Simulation summary

| compound | symmetry | case | theory | a_iso(¹⁴N) [MHz] | dipolar hyperfine coupling T of ¹⁴N (A∥ = A_iso + 2T) [MHz] | e²Qq/h (¹⁴N) [MHz] | Voronoi spin population of the atom [electrons] |
|---|---|---|---|---|---|---|---|
| wurtzite GaN | P63mc | Na on Ga's site, charge +1, spin 3/2, about C3v symmetry, nucleus: N with 3 Ga at 1.90 to 1.91 Å and 1 Na at 2.22 Å, 3.55 Å from the atom with the most spin | PBEsol on HSE06 geometries | 3.52 | 4.03 | -0.15 | 0.283 |
| beta-silicon nitride | - | carbon-vacancy pair (CN–VN), charge -1, spin 1/2, on the N site with 3 Si at a mean 1.73 Å and the N site with 3 Si at a mean 1.74 Å, about Cs symmetry, nucleus: N with 3 Si at 1.73 to 1.74 Å, 4.16 Å from the atom with the most spin, mean of 2 alike | DD-PBE0 on HSE06 geometries | 2.19 | 0.20 | -2.36 | 0.004 |